Computed values

compound & symmetry & method & result \\
\hline
beta-MgPd$_{3}$ & No. 221 & r2SCAN meta-GGA & mean atoms-in-molecules (AIM) basin volume for Mg 5.3 Å³; mean atoms-in-molecules (AIM) basin volume for Pd 18.5 Å³ \\
orthorhombic HfNbMo & No. 74 & r2SCAN meta-GGA & mean atoms-in-molecules (AIM) basin volume for Hf 16.2 Å³; mean atoms-in-molecules (AIM) basin volume for Nb 18.7 Å³; mean atoms-in-molecules (AIM) basin volume for Mo 21.5 Å³ \\
Rb3NaU3Se8 & C2/m & r2SCAN+rVV10 & mean atoms-in-molecules (AIM) basin volume for Rb 29.2 Å³; mean atoms-in-molecules (AIM) basin volume for Na 9.4 Å³; mean atoms-in-molecules (AIM) basin volume for U 21.2 Å³; mean atoms-in-molecules (AIM) basin volume for Se 39.1 Å³ \\
Rh2SeSBr2 & Cm & r2SCAN+rVV10 & mean atoms-in-molecules (AIM) basin volume for Rh 15.2 Å³; mean atoms-in-molecules (AIM) basin volume for Se 24.1 Å³; mean atoms-in-molecules (AIM) basin volume for S 22.5 Å³; mean atoms-in-molecules (AIM) basin volume for Br 27.2 Å³ \\